[HSE06] Ag3BiSe4 [C2/m], antimony at the selenium position (next to 4 Ag and 2 Bi), sublattice concentration 1/16 (remark: doubtful: it includes the strain energy of another functional's geometry): substitution energy = 0.57 eV